Task: estimate the HSE06-D3(BJ)//r²SCAN+rVV10 result for H2 adsorbed on wurtzite CoO(0001) with 5.7 bridging OH per nm² (a model of cobalt's native oxide), carrying the product of MoO2Cl2 → MoO2Cl* + Cl* (1.40 nm² of surface per supercell) (remark: not checked against measurements).
Answer: adsorption energy for molecular (undissociated) adsorption, negative if favorable 0.15 eV